Simulation summary

[RPBE//rev-vdW-DF2] SiF/Mo(111) (remark: the same calculation in rev-vdW-DF2 missed its lab check; some starts fell apart, so it may be short-lived): formation energy (against HF(g), SiH4(g) and H2(g)) = -2.49 eV
[HSE06 (relaxed in HSE06)] one Cl atom replacing one O atom in a-InGaZnO4, at an O site originally bonded to Ga at 1.83 Å, In at 2.11 Å, In at 2.18 Å, In at 2.27 Å, Fermi level at the conduction band minimum, against ½Cl2 and ½O2 (remark: a learned potential made the glass; not checked against measurements; one site in one model; the ion has left its site, so it's more like an interstitial near a neutral vacancy; includes a lasting rearrangement of the glass): formation energy (charge -1) = 2.47 eV
[rev-vdW-DF2] CH3C(C)C(CH)CH2/Ru(10-15) (remark: this method missed its lab check): formation energy (against CH4(g) and H2(g)) = 4.41 eV
[RPBE//rev-vdW-DF2] Al(C2H5)Cl adsorbed on Al-terminated γ-TiAl(110) (remark: the same calculation in rev-vdW-DF2 missed its lab check): formation energy (against Al(s), CH4(g), HCl(g) and H2(g)) = -0.25 eV